Calculated properties

We ran r2SCAN on orthorhombic Zn₂Ga (Cmcm) and found that its mean Bader charge on zinc atoms is 0.04 e and its mean Bader charge on gallium atoms is -0.08 e.
When rhombohedral Cs₂KMo₃F₁₂ (R3̄m) is calculated with r2SCAN+U, the mean Bader charge on cesium atoms is 0.95 e, the mean Bader charge on potassium atoms is 0.91 e, the mean Bader charge on molybdenum atoms is 2.18 e and the mean Bader charge on fluorine atoms is -0.78 e.
We ran r2SCAN+rVV10 on Rb2PtP2 (Cmcm) and found that its mean Bader charge on rubidium atoms is 0.77 e, its mean Bader charge on platinum atoms is -0.45 e and its mean Bader charge on phosphorus atoms is -0.54 e.
We ran r2SCAN on triclinic Ti₄SnO₁₀ (P1̄) and found that its mean Bader charge on titanium atoms is 2.38 e, its mean Bader charge on tin atoms is 2.63 e and its mean Bader charge on oxygen atoms is -1.22 e.
When hexagonal Sc₃Pd₂In₃ (P6̄2m) is calculated with r2SCAN, the mean Bader charge on scandium atoms is 1.55 e, the mean Bader charge on palladium atoms is -1.52 e and the mean Bader charge on indium atoms is -0.53 e.
We ran r2SCAN on hexagonal Ca₃WN₃ (P6₃/m) and found that its mean Bader charge on calcium atoms is 1.42 e, its mean Bader charge on tungsten atoms is 1.19 e and its mean Bader charge on nitrogen atoms is -1.78 e.
When RhPd2Pt (P63/mmc) is calculated with r2SCAN, the mean Bader charge on rhodium atoms is 0.08 e, the mean Bader charge on palladium atoms is 0.03 e and the mean Bader charge on platinum atoms is -0.14 e.
When orthorhombic Rb₂AgCaI₅ (Cmc2₁) is calculated with r2SCAN+rVV10, the mean Bader charge on rubidium atoms is 0.83 e, the mean Bader charge on silver atoms is 0.29 e, the mean Bader charge on calcium atoms is 1.53 e and the mean Bader charge on iodine atoms is -0.70 e.